Simulation summary

When Zr2RuPdSb2 (space group #122) is calculated with r2SCAN meta-GGA, the strongest Raman line is 193 cm-1, the strongest Raman line percent of area is 18, the strongest Raman line efficiency is 2000 ×10⁻⁹ per cm per sr, the total Raman efficiency is 11000 ×10⁻⁹ per cm per sr and the mean electronic permittivity is 16.60. We ran r2SCAN+rVV10 and r2SCAN on MgCdTe2 (space group #160) and found that its strongest Raman line is 117 cm-1, its strongest Raman line percent of area is 53, its strongest Raman line efficiency is 110 ×10⁻⁹ per cm per sr, its total Raman efficiency is 210 ×10⁻⁹ per cm per sr and its mean electronic permittivity is 6.08. When BiF5 (space group #87) is calculated with r2SCAN+rVV10 and r2SCAN, the strongest Raman line is 576 cm-1, the strongest Raman line percent of area is 74, the strongest Raman line efficiency is 550 ×10⁻⁹ per cm per sr, the total Raman efficiency is 740 ×10⁻⁹ per cm per sr and the mean electronic permittivity is 2.61. We ran r2SCAN+rVV10 and r2SCAN on MgCdSe2 (space group Cm) and found that its strongest Raman line is 53 cm-1, its strongest Raman line percent of area is 35, its strongest Raman line efficiency is 150 ×10⁻⁹ per cm per sr, its total Raman efficiency is 440 ×10⁻⁹ per cm per sr and its mean electronic permittivity is 5.14.